Calculated properties

orthorhombic Sc7Pt2S2 in Imm2, No. 44 was studied in DFT (r2SCAN), where its J_s equals 0.027 T and its P(E_F) equals 2 %.
Within r²SCAN shifted to the HSE06 gap, monoclinic LaCoN3 in C2/m, No. 12 is found to have a static refractive index n(0) of 3.03, an ε_∞ of 9.21, a RI at 589 nm of 3.54, a long-wavelength birefringence of 1.264, a 589 nm birefringence of 1.938 and a direct absorption edge (α = 1 μm⁻¹) of 1.85 eV.
Within r²SCAN+U, monoclinic AcCoF6 in C2/m, No. 12 is found to have an effective hole mass parallel to b of 14 m_e, a hole effective mass at 12° from [10−1] of 17 m_e and an effective hole mass m_h parallel to [101] of 32 m_e.
Within DFT (r2SCAN), Sc6Ni7Zn16 in Fm-3m is found to have a D(E_F) of 0.57 per eV per atom.
Within DFT (r2SCAN), tetragonal MnCo5Al4 in P4/mmm, No. 123 is found to have a total magnetic moment per atom of 0.48 Bohr magnetons per atom.
CdIn4As4S in R3m was studied in r²SCAN+rVV10 shifted to the HSE06 gap, where its n_⊥c (λ = 589 nm) equals 3.58 and its refractive index along the c axis at 589 nm equals 3.48.
orthorhombic HoAuAl in Pnma, No. 62 was studied in DFT (r2SCAN), where its D(E_F) with spin-orbit interaction equals 0.50 per eV per atom.
rhombohedral Sc4Ru2PtSn in R-3m, No. 166 was studied in DFT (r2SCAN), where its wavelength at the reflectance minimum equals 570 nm and its reflectance R(λ_dip) equals 38 %.
Within DFT (r2SCAN), monoclinic NaC2O2 in P2_1/c, No. 14 is found to have a conduction-band effective mass along a of 1.5 m_e and an electron effective mass along b of 4.7 m_e.
tetragonal Ca2MgO2Br2 in I4/mmm, No. 139 was studied in r²SCAN+rVV10, where its energy separation between the two highest valence bands equals 0.47 eV.
Within DFT (r2SCAN), orthorhombic Mg3CuGa2 in Ibam, No. 72 is found to have an imaginary dielectric function ε_2 (interband only) at 0.5 eV of 75, an imaginary dielectric function ε_2 (interband only) at 0.75 eV of 42, an imaginary dielectric function ε_2 (interband only) at 1 eV of 29, an imaginary dielectric function ε_2 (interband only) at 1.25 eV of 20, an imaginary dielectric function ε_2 (interband only) at 1.5 eV of 27 and an imaginary dielectric function ε_2 (interband only) at 2 eV of 34.
orthorhombic RbNp2F11 in Ibam, No. 72 was studied in r²SCAN shifted to the HSE06 gap, where its direct absorption edge (α = 1 μm⁻¹) equals 3.67 eV, its calculated optical absorption onset relative to E_g equals 0.01 eV, its direct absorption edge (α = 10 μm⁻¹) equals 6.21 eV, its absorption coefficient at 589 nm from direct transitions equals 0.00 per μm and its theoretical maximum power conversion efficiency of a 0.5 μm thick solar cell from direct absorption equals 0.3 %.